Calculated properties

Formula & Case & Method & Magnetization M [μB per atom] \\
\hline
MnAlGe & (001) film, about 12 Å thick, with In for the outermost Al & DFT-PBE & 0.54 \\